Simulation summary

r2SCAN on HSE06 geometries predicts that an Al_Y-O_i pair in C-type Y2O3 (charge +1, spin 1/2, on the Y site with 6 O at a mean 2.28 Å, about C1 symmetry, nucleus: Y with 7 O at 2.23 to 2.51 Å, 2.25 Å from the atom with the most spin) (remark: this charge is never the stable one; the isotropic part lacks core polarization) has an isotropic hyperfine constant a of yttrium-89 of 5.49 MHz and an anisotropic ⁸⁹Y hyperfine parameter b (A∥ = a + 2b) of 0.30 MHz.
DFT-HSE06 predicts that a N_O-Y_Zr pair in monoclinic ZrO2 [#14] (charge +1, spin 1/2, on the O site with 3 Zr at a mean 2.09 Å, about C1 symmetry, nucleus: Y with 6 O at 2.17 to 2.32 Å and 1 N at 3.02 Å, part of the defect, 3.02 Å from the atom with the most spin) (remark: the isotropic part lacks core polarization) has an isotropic hyperfine constant a of yttrium-89 of 0.09 MHz and an anisotropic ⁸⁹Y hyperfine parameter b (A∥ = a + 2b) of -0.09 MHz.
DFT-HSE06 gives Y on Hf's site next to interstitial H in HfSiO4 [I41/amd] (charge -1, spin 1/2, about C1 symmetry, nucleus: Y with 8 O at 2.22 to 2.41 Å and 1 H at 2.71 Å, part of the defect, 2.71 Å from the atom with the most spin) (remark: this charge is never the stable one; the isotropic part lacks core polarization) an isotropic hyperfine constant a of yttrium-89 of 2.57 MHz and an anisotropic ⁸⁹Y hyperfine parameter b (A∥ = a + 2b) of 0.03 MHz.
PBEsol on HSE06 geometries predicts that a N_O-Y_Zr pair in ZrHfO4 [#7] (polar orthorhombic phase, Hf and Zr in alternate (001) planes, charge +3, spin 1/2, on the O site with 1 Hf and 2 Zr at a mean 2.11 Å, about C1 symmetry, nucleus: Y with 7 O at 2.09 to 2.77 Å and 1 N at 2.35 Å, part of the defect, 2.35 Å from the atom with the most spin) (remark: the isotropic part lacks core polarization) has an isotropic hyperfine constant a of yttrium-89 of -3.05 MHz and an anisotropic ⁸⁹Y hyperfine parameter b (A∥ = a + 2b) of -3.07 MHz.